Relaxed structures from a DFT study of Mg on Al's site next to Sc on Al's site in AlN (P63mc)

They can include metastable forms, forms that only their symmetry keeps from distorting, and reference structures, such as a clean host or a free molecule. Many lattices were held, and may come from another functional. Learned potentials proposed many of the starting structures, and made any amorphous part.

A supercell with the defect (78 Al, 1 Mg, 80 N and 1 Sc atoms, net moment 1 μB), relaxed in HSE06:
160
Lattice="-12.4285 0 0 6.2142 -5.3817 9.9579 -1.5536 13.4542 0" pbc="T T T"
Al -12.412 1.797 0.01
Al -9.329 1.797 0
Al -6.275 1.837 0.008
Al -10.875 4.483 0
Al -4.663 4.499 0.006
Al -1.541 4.501 0.007
Al -12.425 7.175 0.003
Al -3.106 7.175 0.001
Al -10.878 9.867 0.034
Al -1.555 9.865 0.001
Al -6.211 12.482 0.01
Al -3.1 12.549 0.007
N -10.886 -0.885 1.888
N -7.755 -0.886 1.886
N -4.659 -0.901 1.904
N -1.555 -0.898 1.904
N -9.32 1.795 1.9
N -6.211 1.8 1.9
N -3.102 1.797 1.899
N 0.001 1.8 1.905
N -10.874 4.48 1.9
N -7.766 4.481 1.896
N -4.662 4.489 1.903
N -1.552 4.482 1.902
N -9.318 7.158 1.888
N -6.215 7.175 1.899
N -3.109 7.174 1.898
N -0.002 7.162 1.898
N -7.757 9.87 1.885
N -4.662 9.867 1.892
N -1.565 9.87 1.896
N -10.879 9.866 1.966
Al -10.877 0.906 2.493
Al -7.768 0.901 2.492
Al -4.656 0.899 2.484
Al -1.546 0.896 2.49
Al -9.319 3.59 2.49
Al -6.211 3.599 2.494
Al -3.108 3.595 2.49
Al 0 3.592 2.496
Al -10.873 6.274 2.488
Al -7.763 6.272 2.492
Al -4.661 6.282 2.494
Al -1.561 6.273 2.493
Al -9.287 8.946 2.472
Al -0.038 8.947 2.497
Al -6.21 8.968 2.488
Al -3.115 8.967 2.488
Al -10.876 11.705 2.472
Al -7.775 11.656 2.491
Al -4.652 11.654 2.494
Al -1.552 11.662 2.489
N -9.32 -1.623 4.344
N -9.183 8.886 4.343
N -6.217 -1.795 4.391
N -3.109 -1.792 4.391
N 0 -1.782 4.385
N -7.749 0.934 4.386
N -4.66 0.894 4.384
N -1.558 0.904 4.388
N 1.54 0.934 4.39
N -9.317 3.591 4.388
N -6.204 3.588 4.389
N -3.117 3.576 4.387
N -0.006 3.597 4.394
N -7.746 6.248 4.39
N -1.586 6.243 4.384
N -4.662 6.274 4.391
N 1.561 6.274 4.384
N -0.142 8.886 4.383
N -6.191 8.963 4.384
N -3.144 8.962 4.379
Sc 1.564 9.875 4.94
Al -4.661 -0.897 4.98
Al -1.557 -0.889 4.981
Al -7.752 -0.848 4.982
Al 1.539 -0.85 4.981
Al -9.32 1.802 4.978
Al -6.201 1.806 4.984
Al -3.112 1.791 4.981
Al -0.009 1.809 4.981
Al -7.758 4.47 4.984
Al -4.659 4.486 4.982
Al -1.57 4.468 4.986
Al 1.556 4.48 4.981
Al -9.292 7.138 4.979
Al -0.032 7.112 4.985
Al -6.209 7.17 4.98
Al -3.114 7.173 4.98
Al -7.727 9.854 4.982
Al -4.666 9.867 4.985
Al -1.619 9.871 4.986
N -6.195 -3.589 6.88
N -3.134 -3.583 6.881
N -0.127 -3.516 6.856
N -7.752 -0.87 6.881
N -4.664 -0.895 6.877
N -1.572 -0.87 6.877
N 1.552 -0.887 6.883
N -6.206 1.803 6.884
N -3.119 1.793 6.882
N -0.004 1.794 6.88
N 3.112 1.788 6.878
N -1.575 4.45 6.885
N -7.761 4.476 6.885
N -4.663 4.485 6.884
N 1.569 4.455 6.879
N -0.004 7.024 6.855
N -9.316 7.167 6.883
N -6.213 7.171 6.885
N -3.113 7.173 6.885
N 3.205 -3.529 6.992
Mg -0.038 8.946 7.376
Al -6.215 -1.795 7.466
Al -3.11 -1.79 7.464
Al -0.02 -1.775 7.457
Al 3.122 -1.757 7.492
Al -7.759 0.91 7.472
Al -4.664 0.893 7.47
Al -1.56 0.909 7.467
Al 1.552 0.905 7.469
Al -6.208 3.591 7.48
Al -3.123 3.578 7.479
Al 0 3.586 7.463
Al 3.115 3.577 7.469
Al -1.563 6.247 7.458
Al -7.765 6.271 7.469
Al -4.661 6.275 7.475
Al 1.557 6.251 7.457
Al -6.214 8.967 7.471
Al -3.134 8.98 7.46
Al 3.14 8.964 7.493
N -4.657 -4.485 9.37
N -1.563 -4.482 9.367
N 4.689 -4.494 9.393
N -6.214 -1.794 9.37
N -3.107 -1.792 9.368
N -0.003 -1.776 9.367
N 3.114 -1.761 9.392
N -4.663 0.893 9.368
N -1.555 0.905 9.366
N 1.553 0.905 9.369
N 4.665 0.906 9.37
N -6.208 3.591 9.385
N -3.119 3.586 9.386
N 0.001 3.589 9.364
N 3.112 3.584 9.368
N -7.766 6.274 9.368
N -4.661 6.274 9.384
N -1.559 6.27 9.364
N 1.564 6.269 9.367
N 1.558 -4.482 9.584
Al -1.555 4.476 9.95
Al 3.174 -3.547 9.953
Al -1.56 -0.885 9.955
Al -3.111 1.786 9.955
Al -0.001 1.797 9.957
Al 1.56 4.473 9.953
Al -6.219 7.177 9.954
Al -3.104 7.178 9.95
